Simulation summary

compound	symmetry	theory	remark	result
RuLa₂Ba₄SbO₁₂	C2/m	r2SCAN	-	density 6.48 g/cc
Ca₅Sr₆Ba	Immm	r2SCAN	-	density 2.32 g/cc
CuNi₂Sr₂	R3̄m	r²SCAN+rVV10	elastically unstable	density 4.59 g/cc
Fe₆SiB₂	Immm	r2SCAN	-	density 7.11 g/cc
Ho3Cu4Sn4	C2/m	r2SCAN	-	density 9.13 g/cc
FeCuYRaO₅	P4mm	r²SCAN+U	-	density 7.14 g/cc; ΔE_f with SOC -2.432 eV atom⁻¹
ZnPd₃Sr₂As₄	P4̄m2	r2SCAN	-	density 7.09 g/cc
Ta₂Zn₂CuO₈	C2/c	r2SCAN	-	density 7.82 g/cc
AuSr₂Ge₃	Fmmm	r2SCAN	-	density 6.52 g/cc
GaCuCaGe₂	I4̄m2	r2SCAN	-	density 5.65 g/cc
Al₁₂CoFe	Amm2	r2SCAN	-	density 3.55 g/cc
Rh₃La	R3̄m	r2SCAN	-	density 10.3 g/cc